Calculated properties

Fe on W's site in 2H-WS2 (space group P63/mmc) was studied in r²SCAN+rVV10, where its distance from the Fe atom to its nearest neighbour, S (charge 0) equals 2.26 Å, its displacement of the Fe atom from the lattice site (charge 0) equals 0.19 Å, its distance from the Fe atom to its nearest neighbour, S (charge -1) equals 2.27 Å and its displacement of the Fe atom from the lattice site (charge -1) equals 0.22 Å.
The O atom (of those within 4 Å) whose 1s level changes most at an O vacancy holding two H (charge 0) in non-crystalline InGaZnO4 was studied in HSE06 ΔSCF on r²SCAN geometries (remark: not checked against measurements; a learned potential made the glass; some sites aren't minima in HSE06; some sites include a lasting rearrangement of the glass), where its core-level O 1s binding-energy shift (relative to its element's mean in the defect-free film, mean over 15 sites) equals -0.15 eV, its core-level O 1s binding-energy shift (relative to its element's mean in the defect-free film, lowest of 15 sites) equals -0.81 eV, its core-level O 1s binding-energy shift (relative to its element's mean in the defect-free film, highest of 15 sites) equals 1.26 eV and its scatter (1σ) of the core-level O 1s binding-energy shift (over 15 sites) equals 0.59 eV.
An O atom (bonded to C, and to Si of the surface) of intact adsorbed EtCOOH on p(2×2) asymmetric-dimer reconstruction of clean Si(100) (surface coverage 0.85 nm⁻²) was studied in PBEsol ΔSCF on r²SCAN+rVV10 geometries, where its core-level O 1s binding energy (from the vacuum level of the adsorbate-free surface, calibrated to one measured line) equals 536.22 eV.
the MoCl4 + F⁻ channel of DEA to gaseous MoFCl4 was studied in CCSD(T)//ωB97X-D3(BJ) (remark: not checked against measurements; some of this molecule's thresholds have a large triples correction), where its thermochemical threshold energy at 0 K equals -0.02 eV.
Within rev-vdW-DF2, the molybdenum (110) surface with adsorbed NH2 (1.12 nm² surface supercell) is found to have a work function (7.1 per nm²) of 2.97 eV, a mean Bader charge per adsorbate (7.1 per nm²) of -0.55 e, a work function (8.0 per nm²) of 2.81 eV, a mean Bader charge per adsorbate (8.0 per nm²) of -0.55 e, a work function (8.9 per nm²) of 2.70 eV and a mean Bader charge per adsorbate (8.9 per nm²) of -0.55 e.
Within HSE06 (partly with r²SCAN force constants) + T-matrix and Boltzmann transport, a vacancy on As's site in zinc-blende InAs (space group F-43m) (charge +1, no free-carrier scattering, 1e20 defects/cm³) (remark: the same calculation in r2SCAN missed its lab check on dopants that give free carriers; the defect's scattering is probably a little low; a lower structure may have been missed; this charge state may not be the stable one) is found to have a lattice thermal conductivity at 200 K of 12.0 W/(m K), a lattice thermal conductivity at 400 K of 7.37 W/(m K) and a lattice thermal conductivity at 600 K of 5.42 W/(m K).
TS2 (aqueous Si–N cleavage by HF2⁻, Si(CH3)2(NH2)-NHSiH3 cluster model of SiCN) (3 further explicit waters, etchant at 1 mol/L, associative path; at this point: 2 H transfers) was studied in B3LYP-D4/C-PCM, where its Si-N distance (bond to the leaving group) equals 1.856 Å and its magnitude of the imaginary frequency equals 874 cm-1.
an isolated pair of neutral Sr and Pd atoms (lowest electronic state found, relative to the separate atoms) was studied in scalar-relativistic CCSD(T) (remark: not checked against measurements), where its interaction energy (1.8 Å apart) equals 2.459 eV, its interaction energy (2 Å apart) equals -0.579 eV and its interaction energy (2.2 Å apart) equals -1.711 eV.
The reaction Si-H + NH3 → Si-NH2 + H2 of one molecule with one Si-H bond in a-SiC:H with 42 at.% H (modeled as Si40C44H60) (at one 1.48 Å bond picked as typical, with the attacked Si bonded to 1 H, 1 C and 2 Si, and the leaving H to 1 Si, with the molecule beside it, before it reacts) was studied in r²SCAN+rVV10 (remark: the glass is a bond-switching model), where its Bader charge of the attacked Si equals 1.10 e, its Bader charge of the leaving H equals -0.66 e, its Bader charge of the molecule's N equals -1.19 e and its Bader charge of the transferred H equals 0.39 e.
Within HISS, a vacancy of Hf in monoclinic HfO2 (space group P21/c) (net spin 1 μB at charge -3 and 0 μB at charge -4) (remark: one charge is never the lowest (negative U); such values missed their lab check) is found to have a relaxation energy (charge -3, from the geometry of charge -4) of 1.58 eV, a Huang Rhys factor (charge -3, from the geometry of charge -4) of 47, an effective phonon energy (charge -3, along the -3/-4 configuration coordinate) of 30 meV, a relaxation energy (charge -4, from the geometry of charge -3) of 1.75 eV, a Huang Rhys factor (charge -4, from the geometry of charge -3) of 50 and an effective phonon energy (charge -4, along the -3/-4 configuration coordinate) of 31 meV.
Within RPBE//rev-vdW-DF2, Co(tmeda)Cl2 adsorbed on Co/Si-terminated CoSi(100) precovered with 16.6 Si per nm² (1.56 nm² cell, tmeda: tetramethylethylenediamine) (remark: the same calculation in rev-vdW-DF2 missed its lab check on clean surfaces; the surface itself rearranges; the layer rearranges into a lower form than its reference; an adsorbed state may be short-lived) is found to have an adsorption energy (negative if bound) of -0.74 eV.
Within harmonic transition-state theory on r²SCAN+rVV10//rev-vdW-DF2, SiF2I2(a) → SiF2I(a) + I(a) on the (110) face of CsCl-prototype RuSi terminated by both Ru and Si (remark: the same calculation in rev-vdW-DF2 missed its lab check on barriers; it probably has a faster way to split) is found to have a log10 of the backward rate constant in s⁻¹ (300 °C, per site at unit coverages) of -7.5 and a log10 of the reaction probability per collision from the gas (300 °C) of -0.1.
Within r²SCAN+rVV10, a free-standing (100) slab of polar orthorhombic (Pca21) ZrO2 with 6 cation layers (polar axis c, 1×2 cell, bare, doped with 1 La for Zr and 1 interstitial H per 51 Å² cell, dopants in the second cation layer) (remark: not checked against measurements; includes a move of the H to the surface) is found to have a mean effective coordination number of La of 7.3, a mean bond length of La of 2.432 Å, a mean Bader charge of La of 2.17 e, a shortest distance from La to H of 6.20 Å and a mean change in the bond vectors far from the dopants of 0.02 Å.
Within HSE06-D3(BJ)//r²SCAN+rVV10, the reaction SnH2* → Sn* + H2(g) (elimination from an adsorbed fragment; the group's H leaves with one of its own H atoms) bridging neighbouring atoms of two dimers in one row (Ge and Ge) on otherwise unpassivated Si(001)-(2×1) with Ge in the topmost layer (surface cell area 2.36 nm²) (remark: not checked against measurements; the surface rearranged as it relaxed) is found to have an activation barrier (from the start of the path) of 0.92 eV and a reverse barrier (from the adsorbed products) of 1.10 eV.
Within RPBE+D4, diffusion of the Si self-interstitial along the coincidence interface of Si-terminated CoSi2(111) with two sheets of graphene (3:7 surface unit cell match, twist angle 10.9°, graphene strain 0.1% and 0.1%) (remark: the same calculation in r2SCAN missed its lab check; an idealized interface; the defect's lowest form includes an antisite, and might come apart; its dispersion energy is unsure) is found to have a migration barrier (along [-101]) of 1.90 eV, a migration barrier (along [1-21]) of 1.90 eV, a migration barrier in the easiest direction minus the bulk's of -1.08 eV and a migration barrier in the easiest direction minus the bulk's, plus the segregation energy of -2.88 eV.
aqueous [Cu(CH4N2O)(H2O)2]⁺ (distorted T-shaped, singlet, ligand bound by 1 carbonyl O; ligand, in any protonation state: urea) was studied in B3LYP-D4/C-PCM with no outer waters, where its highest harmonic wavenumber equals 3836 cm-1.
the gas-phase ion-pair formation e⁻ + SiMe3(OMe) → SiMe2(OMe)⁺ + CH3⁻ + e⁻ was studied in PBE0-D3(BJ)//ωB97X-D3(BJ) (remark: not checked against measurements), where its thermochemical threshold energy at 0 K equals 9.93 eV.
an isolated pair of neutral Mg and Ca atoms (lowest electronic state found, spin-unrestricted) was studied in scalar-relativistic Hartree-Fock (remark: unlike r2SCAN's), where its net number of unpaired spins (0.2 Å apart) equals 2, its net number of unpaired spins (0.4 Å apart) equals 2, its net number of unpaired spins (0.8 Å apart) equals 2, its net number of unpaired spins (0.9 Å apart) equals 2, its net number of unpaired spins (1 Å apart) equals 2 and its net number of unpaired spins (1.2 Å apart) equals 0.00.
Within r²SCAN, an O atom (bonded to 2 In and 2 Zn; 3.86 Å from the defect) at an O vacancy holding one H (charge -1; as H on metal; the missing O was bonded to 3 In and 1 Zn; nearest metals Zn at 1.8 Å, In at 1.8 Å, In at 2.2 Å, Zn at 2.9 Å and In at 3.2 Å) in In-Zn-O in the amorphous phase (In:Zn at. ratio 2:1) (remark: such values missed their lab check; a learned potential made the glass; it may ionize in a larger cell; metals trap two of the electrons, and in HSE06 such forms are almost never as stable as charge +1) is found to have a quadrupole coupling C_Q of ¹⁷O of 2.27 MHz and a field-gradient asymmetry η of 0.45.
Within r²SCAN+rVV10, cation-deficient wurtzite Al0.67Sc0.33N with 4.17% of cation sites vacant to compensate Si on 12.5% of cation sites (fully relaxed Al24Sc16Si6N48 supercell, one special quasi-random structure) is found to have a mean Bader charge of Al of 2.49 e, a mean Bader charge of Sc of 1.88 e, a mean Bader charge of Si of 3.14 e and a mean Bader charge of N of -2.27 e.
Within HSE06-D3//r²SCAN+rVV10, the WCl5/amorphous SiO2 adsorption system, dried surface with strained, exposed silicon and 1.4 free OH per nm² (coverage 0.69 per nm², reacted: its W on 1 O, 1 of its Cl on 1 Si, inserted into a surface bond, and in the surface 1 Si-O bond opened) (remark: the same calculation in r2SCAN+rVV10 missed its lab check; one small patch, and a learned potential made the glass; the surface is metastable, as it has a lower form; other products may be lower) is found to have a reactive adsorption energy from the gas (negative if exothermic) of -2.32 eV.
Within GGA-PBEsol, the complex formed by fluorine incorporated on the oxygen sublattice and an oxygen vacancy in theta-Al2O3 (ground-state configuration along the migration path) (remark: the pair may not be bound; a rival form or path lies close; not checked against measurements) is found to have a lowest principal value of the elastic dipole (positive if it expands the crystal) (charge +3, Fermi level at the valence band top) of -0.7 eV, a middle principal value of the elastic dipole (positive if it expands the crystal) (charge +3, Fermi level at the valence band top) of 4.8 eV and a highest principal value of the elastic dipole (positive if it expands the crystal) (charge +3, Fermi level at the valence band top) of 14.4 eV.
Within ωB97M-V//ωB97X-D3(BJ), gaseous HfO (name: hafnium monoxide) is found to have a Hf 6s share of the orbital emptied by vertical ionization of 85 %, a Hf 5d share of the orbital emptied by vertical ionization of 9 %, a share of the orbital emptied by vertical ionization that lies outside the free atoms' occupied shells of 4 % and a root-mean-square radius of the orbital emptied by vertical ionization of 1.9 Å.
Within ωB97X-D3(BJ), the transition state of the gas-phase oxidative addition Ru(C2H5)Cp(CO) + H2O → RuH(C2H5)Cp(OH)(CO) (along the singlet reaction coordinate) is found to have a O-H distance (breaking bond) of 1.53 Å, a O-H Mayer bond order (breaking bond) of 0.21, a Ru-O distance (forming bond) of 2.11 Å, a Ru-O Mayer bond order (forming bond) of 0.62, a Ru-H distance (forming bond) of 1.58 Å and a Ru-H Mayer bond order (forming bond) of 0.66.
gaseous ZrCpCl (name: chloro(cyclopentadienyl)zirconium) was studied in ωB97M-V//ωB97X-D3(BJ), where its Zr 4d share of the orbital emptied by vertical ionization equals 53 %, its Zr 5s share of the orbital emptied by vertical ionization equals 42 % and its root-mean-square radius of the orbital emptied by vertical ionization equals 1.8 Å.
gaseous HfF2⁻ (doublet, anion of: hafnium difluoride) was studied in ωB97X-D3(BJ), where its harmonic wavenumber (mode 1 of 3 in ascending order) equals 15 cm-1, its harmonic wavenumber (mode 2 of 3 in ascending order) equals 524 cm-1 and its harmonic wavenumber (mode 3 of 3 in ascending order) equals 551 cm-1.
Within ωB97M-V//ωB97X-D3(BJ), the reaction SeOBr2⁺(g) → SeOBr⁺(g) + Br(g) (remark: not checked against measurements) is found to have a dissociation energy at 0 K of 0.62 eV.
monoclinic HfO2, space group P21/c, doped with magnesium (3.12% of cation sites) and containing 1.56% compensating oxygen vacancies (-1% biaxial strain relative to the polar phase's (111) plane, lowest-energy orientation for this phase, one Hf31MgO63 SQS cell) was studied in GGA-PBEsol (remark: not checked against measurements; the monoclinic phase is strongly distorted), where its mean static permittivity (at fixed strain) equals 22.1, its static permittivity normal to the film (at fixed strain, with its long axis at about 55° to the film's normal, its twofold axis at about 55° to the film's normal and the normal within its acute angle) equals 20.2, its mean optical permittivity equals 4.87, its lowest principal static permittivity (at fixed strain) equals 15.6, its middle principal static permittivity (at fixed strain) equals 21.2 and its highest principal static permittivity (at fixed strain) equals 29.5.
Within HSE, interstitial gallium in GaN (charge +2, spin 1/2, about C3v symmetry, nucleus: Ga with 3 N at 1.94 to 1.95 Å and 6 Ga at 2.43 to 2.51 Å, part of the defect and with the most spin) (remark: the isotropic part lacks core polarization) is found to have an isotropic ⁶⁹Ga hyperfine coupling a of 3970 MHz and an axial ⁶⁹Ga hyperfine coupling b (A∥ = a + 2b) of 78.2 MHz.
the aqueous cleavage of the Si-Ge bond of SiHF2-GeH3 (a cluster model of SiGe) by water (3 further explicit waters, in pure water, associative path) was studied in DLPNO-CCSD(T)/CBS//B3LYP-D4 plus ωB97M-V/SMD solvation (remark: this method missed its lab check; ωB97M-V's barriers for Ge and SiGe are far above those from measured etch rates), where its Gibbs energy barrier at 25 °C (largest rise from the reactants or any minimum reached first) equals 71.3 kJ/mol and its log10 of the Eyring rate per bond in s⁻¹ (25 °C, in pure water) equals 0.3.
the gas-phase dissociative electron attachment e⁻ + BiOCl → BiCl + O⁻ was studied in ωB97M-V//ωB97X-D3(BJ) (remark: not checked against measurements), where its thermochemical threshold energy at 0 K equals 1.79 eV.
tetragonal (P42/nmc) Hf0.5Zr0.5O2 with La on 6.25% of the cation sites, Y on 6.25% of the cation sites and compensating vacancies on 3.12% of the O sites (stress-free, one quasi-random Hf14Zr14La2Y2O62 cell) was studied in GGA-PBEsol (remark: not checked against measurements), where its shortest edge of the pseudocubic cell equals 5.120 Å, its middle edge of the pseudocubic cell equals 5.121 Å and its longest edge of the pseudocubic cell equals 5.151 Å.